r²SCAN run on K3Na3ZnF8 in R-3m finished: abs(CQ) for Na = 2.32 MHz, frequency of the uppermost Na NQR line = 1.17 MHz, main component Vzz of the EFG tensor at Zn = 1.22 ×10²¹ V/m², zinc electric field gradient (EFG) asymmetry parameter = 0.00, abs(CQ) for Zn = 3.59 MHz, frequency of the uppermost Zn NQR line = 1.08 MHz